DFT results

formula; symmetry; system; theory; quadrupolar coupling constant χ of oxygen-17 [MHz]; net unpaired spin inside the atomic Voronoi polyhedron [electrons]
monoclinic zirconium(IV) oxide; -; nitrogen atom occupying an oxygen lattice site complexed with a carbon atom occupying an oxygen lattice site, charge +2, spin 1/2, on the O site with 3 Zr at a mean 2.09 Å and the O site with 3 Zr at a mean 2.09 Å, about C1 symmetry, nucleus: O with 4 Zr at 2.09 to 2.32 Å, 4.09 Å from the atom with the most spin; r²SCAN on HSE06 geometries; 0.73; 0.021
rutile TiO2; P42/mnm; Os on Ti's site, charge +3, spin 1/2, about D2h symmetry, nucleus: O with 1 Os at 1.88 Å and 2 Ti at 2.07 to 2.09 Å, 1.88 Å from the atom with the most spin, mean of 4 alike; r²SCAN on HSE06 geometries; -2.15; 0.080